Task: estimate the HSEsol result for MgCdHg3ZnTe6 in P1, no. 1 (remark: doubtful: it includes the strain energy of another functional's geometry).
Answer: mixing energy relative to Cd2Hg3ZnTe6 and Mg2Hg3ZnTe6 in the Cm structure 0.009 meV atom⁻¹